Simulation summary

crystal & space group & system & theory & remark & result \\
\hline
In$_3$Li & I4/mmm, no. 139 & - & PET-OMAD-S (machine-learned potential) & - & formation energy -0.16 eV/atom \\
Zn$_2$Cd$_3$STe$_4$ & Cm, no. 8 & -1.2% biaxial strain in the (010) plane & DFT-PBEsol & - & volume 29.1 Å³/atom \\
Cu2Tl2Se3S & C2 & at 4 GPa & DFT-HSE06 & - & volume 23.3 Å³/atom \\
ZnMgLi$_2$N$_2$ & R3m, no. 160 & - & DFT-HSE06 & - & calculated smallest direct gap 2.562 eV \\
Al$_5$BiAs$_2$Se$_3$ & Pmm2, #25 & - & MS1 & - & volume 26.1 Å³/atom \\
SnBa$_4$SiTe$_8$ & Pm, no. 6 & - & HISS & - & calculated smallest direct gap 1.732 eV \\
In3GaPAs3 & Amm2 & - & DFT-HSE06 & - & calculated band gap 0.42 eV \\
Fe$_5$Mn$_3$ & R32, no. 155 & - & optB88-vdW & - & net magnetic moment 2.39 μB/atom \\
Rb4Ta3NbO12 & Im-3m & - & r2SCAN+D3(BJ) & - & volume 13.0 Å³/atom \\
Rb4TlBr5 & I4 & - & DFT-PBEsol & doubtful & hole mass (harmonic mean over directions) 1.099 m_e \\
CdTa2O6 & C2/m & - & DFT-r2SCAN & doubtful & mean electron effective mass 1.51 m_e \\
MoP$_2$ & Cmc2$_1$, no. 36 & - & r2SCAN+D3(BJ)-ATM & - & density of states within about 0.2 eV of the Fermi level 0.159 states/eV per atom \\